formula & system & method & result \\
\hline
TS3, aqueous H$_2$O$_2$ attack on the Y-O bond of YCl$_2$(H$_2$O)-OY(OH)$_2$(H$_2$O) (Y$_2$O$_3$ cluster), O-O bond of H$_2$O$_2$ retained & 3 further explicit waters, etchant at 1 mol/L, a path on which the metal first binds the new group; at this point: Y-O breaks and H transfer & ωB97M-V/SMD//B3LYP-D4 & Y-O Wiberg bond order (bond to the leaving group) 0.17; IAO charge on the central Y atom 1.20 e; q$_{IAO}$(leaving O) -0.75 e \\
second transition state for Y–O bond cleavage in YCl$_2$(H$_2$O)-OY(OH)$_2$(H$_2$O) (Y$_2$O$_3$ cluster model) by H$_3$PO$_4$ in aqueous solution & 3 further explicit waters, etchant at 1 mol/L, a path on which the metal first binds the new group; at this point: Y-O forms & ωB97M-V/SMD//B3LYP-D4 & Y-O Wiberg bond order (bond to the leaving group) 0.44; IAO charge on the central Y atom 1.20 e; q$_{IAO}$(leaving O) -0.81 e; Wiberg bond index of the forming Y–O bond 0.08 \\